DFT results

* adsorbed BCl3 on bare Cu(110), molecular adsorption, coverage 0.93 nm⁻²: r2SCAN+rVV10 shortest bond from adsorbate Cl to surface Cu 2.39 Å, shortest bond from adsorbate B to surface Cu 2.16 Å, largest change in B-Cl bond length on adsorption 0.189 Å